Computed values

Cs₂CuHgF₆ [I4/mmm, No. 139]
functional: r²SCAN shifted to the HSE06 gap
photon energy at which the direct absorption coefficient reaches 1 μm⁻¹: 4.28 eV
theoretical absorption onset relative to the band gap: 0.22 eV
photon energy at which the direct absorption coefficient reaches 10 μm⁻¹: 4.45 eV
absorption coefficient at 589 nm from direct transitions: 0.00 per μm
η_max of an ideal 0.5 μm thick solar cell (direct transitions only): 0.0 %

C₈H₇O₉Tb [P-1, No. 2]
functional: r²SCAN+rVV10
remark: 4f levels left out
∂Eg/∂p: -40.1 meV/GPa
theoretical bandgap volume deformation potential αV: 1.59 eV
theoretical hydrostatic deformation potential of the lowest direct gap (dE/d ln V): 1.76 eV
bulk modulus B: 39.5 GPa

LaCuMg₂Se₄ [Cmcm, No. 63]
functional: r²SCAN shifted to the HSE06 gap
theoretical absorption onset relative to the band gap: 0.67 eV
photon energy at which the direct absorption coefficient reaches 10 μm⁻¹: 3.04 eV
absorption coefficient at 589 nm from direct transitions: 0.00 per μm
η_max of an ideal 0.5 μm thick solar cell (direct transitions only): 10.1 %

AuZnAl [F-43m, No. 216]
functional: r2SCAN
first-neighbor distance r(Au–Al): 2.60 Å
first-neighbor distance r(Au–Zn): 2.60 Å

Ru2HfGa [Fm-3m]
functional: r2SCAN
ruthenium 4d occupation number per atom: 7.4
normalized first moment of the occupied Ru 4d projected density of states about EF: -1.92 eV
hafnium 5d occupation number per atom: 2.9
normalized first moment of the occupied Hf 5d projected density of states about EF: -2.49 eV
gallium 4s occupation number per atom: 1.1
normalized first moment of the occupied Ga 4s projected density of states about EF: -6.86 eV

Ag4GaAl3 [C2/m]
functional: r2SCAN
silver 4d occupation number per atom: 9.8
normalized first moment of the occupied Ag 4d projected density of states about EF: -5.65 eV
gallium 4s occupation number per atom: 1.3
normalized first moment of the occupied Ga 4s projected density of states about EF: -6.19 eV
gallium 4p occupation number per atom: 2.4
normalized first moment of the occupied Ga 4p projected density of states about EF: -3.89 eV

Rb₂NaAgSe₂ [Ibam, No. 72]
functional: r²SCAN+rVV10
Bader partial charge averaged over Rb sites: 0.76 e
Bader partial charge averaged over Na sites: 0.82 e
Bader partial charge averaged over Ag sites: 0.20 e
Bader partial charge averaged over Se sites: -1.27 e

Ti₂Ni₃Pt₃ [Pmmm, No. 47]
functional: r2SCAN
E_form: -0.74 eV per atom

sinkankasite MnAl(HPO₄)₂(OH)·6H₂O
functional: r²SCAN+U+rVV10
electric field gradient Vzz at Mn: -3.34 ×10²¹ V/m²
EFG asymmetry (Mn): 0.60
magnitude of CQ(Mn): 26.6 MHz
maximum manganese nuclear quadrupole resonance (NQR) frequency: 7.52 MHz

C₂₄H₂₀Br₂O₆ [P-1, No. 2]
functional: r²SCAN+rVV10
electron DOS mass mde: 6.0 m_e
conduction band effective density of states Nc at room temperature: 3.7e+20 per cm³
CB1–CB2 separation: 0.00 eV
hole mass: 9.5 m_e
mdh*: 8.8 m_e
effective density of states for holes at room temperature: 6.5e+20 per cm³

Th₂IrBr₂ [R-3m, No. 166]
functional: r²SCAN+rVV10
density of states at the Fermi level: 0.54 per eV per atom

CaNi₂Ga [R-3m, No. 166]
functional: r2SCAN
C_abs/V of a small sphere in water (400–700 nm): 22 μm²/μm³
C_abs/V of a small sphere in water (700–1350 nm): 6.7 μm²/μm³

ErNiGa2 [Cmcm]
functional: r2SCAN
mean Er Bader volume: 15.6 Å^3
mean Ni Bader volume: 15.7 Å^3
mean Ga Bader volume: 17.6 Å^3

Cr4OF11 [P1]
functional: r²SCAN+U shifted to the HSE06 gap
real part of the refractive index at 589 nm with the electric field 49° off the a axis: 1.67
principal index of refraction at λ = 589 nm with vibration direction 33° from c: 1.67
index of refraction at 589 nm along a principal axis tilted 42° from b: 2.10

Nb₄H₃Se₂S₆ [P-6m2, No. 187]
functional: r²SCAN+rVV10
first-neighbor distance r(Nb–H): 1.94 Å
first-neighbor distance r(Nb–S): 2.48 Å
first-neighbor distance r(H–Se): 2.59 Å

Zr₂Ni₃Ge [P6₃/mmc, No. 194]
functional: r2SCAN
zirconium 4d occupation number per atom: 3.2
normalized first moment of the occupied Zr 4d projected density of states about EF: -2.59 eV
nickel 3d occupation number per atom: 8.8
normalized first moment of the occupied Ni 3d projected density of states about EF: -2.36 eV
germanium 4s occupation number per atom: 1.4
normalized first moment of the occupied Ge 4s projected density of states about EF: -9.92 eV

Ba₂Au₄In₂Ga [I4/mmm, No. 139]
functional: r2SCAN
C_abs/V of a small sphere in water (400–700 nm): 26 μm²/μm³
C_abs/V of a small sphere in water (700–1350 nm): 4.9 μm²/μm³

Sr₄GeS₅ [I4, No. 79]
functional: r²SCAN+rVV10
VB1–VB2 splitting: 0.76 eV

SrMgCr(PO₄)₂ [P-1, No. 2]
functional: r²SCAN+U
shear modulus of elasticity: 48.2 GPa
Young's modulus (Y): 123 GPa
Poisson coefficient: 0.27
ρ: 3.81 g/cc
bulk modulus B: 85.4 GPa
universal anisotropy index A^U: 0.68

C13H9N4S3 [P-1]
functional: r²SCAN+rVV10
mean C Bader volume: 9.2 Å^3
mean H Bader volume: 6.5 Å^3
mean N Bader volume: 14.1 Å^3
mean S Bader volume: 23.6 Å^3

MoMn₂ [Fd-3m, No. 227]
functional: r2SCAN
plasma frequency: 2.28 eV
Fermi-surface rms average of vF: 2.05 ×10⁵ m/s
product of resistivity and mean free path: 20.8 ×10⁻¹⁶ Ω m²

SrIn₃Sn [Cmcm, No. 63]
functional: r2SCAN
remark: elastically unstable
elastic stiffness C11: 52.1 GPa
elastic stiffness C12: 30.1 GPa
elastic stiffness C13: 39.2 GPa
elastic stiffness C22: 61.7 GPa
elastic stiffness C23: 29.6 GPa
elastic stiffness C33: 46.7 GPa

Nb₂SeS₃ [P3m1, No. 156]
functional: r²SCAN+rVV10
remark: metallic, and in good metals electrons carry most of the heat
B/G: 1.67
speed of longitudinal sound waves: 4.28 km s⁻¹
vt: 2.47 km s⁻¹
Debye sound velocity vD: 2.74 km s⁻¹
Debye temperature: 299 K
minimum phonon thermal conductivity: 0.69 W m⁻¹ K⁻¹

Sc₃PtAl₃Si₂ [P-62m, No. 189]
functional: r2SCAN
⟨ε2^inter⟩ (800–2500 nm): 19

NaScNp₂O₈ [Cmmm, No. 65]
functional: r²SCAN+U
E above hull: 45 meV/atom
ρ: 6.96 g/cc

Ba₃MgGeN₄ [Pnna, No. 52]
functional: r2SCAN
B/G: 2.18
speed of longitudinal sound waves: 4.50 km s⁻¹
vt: 2.40 km s⁻¹
Debye sound velocity vD: 2.68 km s⁻¹
Debye temperature: 302 K
minimum phonon thermal conductivity: 0.74 W m⁻¹ K⁻¹

Cs₂RuO₂F₄ [C2/m, No. 12]
functional: r2SCAN
cesium 5p occupation number per atom: 5.9
band center ε_5p − E_VBM of occupied Cs states: -6.23 eV
ruthenium 4d occupation number per atom: 5.4
band center ε_4d − E_VBM of occupied Ru states: -4.36 eV
oxygen 2p occupation number per atom: 4.5
band center ε_2p − E_VBM of occupied O states: -2.89 eV

tetraphosphorus hexaoxide [P2₁/m, No. 11]
functional: r²SCAN+rVV10
remark: elastically unstable
elastic stiffness C44: 9.8 GPa
elastic stiffness C55: 8.4 GPa
elastic stiffness C66: 5.3 GPa
elastic stiffness C15: 0.8 GPa
elastic stiffness C25: 3.5 GPa
elastic stiffness C35: -4.6 GPa

Ti3Mo2Ir [Cmmm]
functional: r2SCAN
V/N: 15.3 Å³ per atom

Cs3Y2USe6 [C2/m]
functional: r²SCAN+rVV10
electric field gradient Vzz at Y: 1.34 ×10²¹ V/m²
EFG asymmetry (Y): 0.04

O3-lithium iron(III) oxide
functional: r²SCAN+U
iron 3d occupation number per atom: 5.7
band center ε_3d − E_VBM of occupied Fe states: -5.81 eV
oxygen 2p occupation number per atom: 5.2
band center ε_2p − E_VBM of occupied O states: -2.81 eV

Ra₂CaPuO₆ [C2/m, No. 12]
functional: r2SCAN
energy offset ΔE to the next same-spin valence band: 0.91 eV